When tetragonal NbRu3 (I4/mmm, #139) (-1.2% axial strain in the [001] direction) is calculated with r2SCAN, the average volume per atom is 14.5 Å³/atom.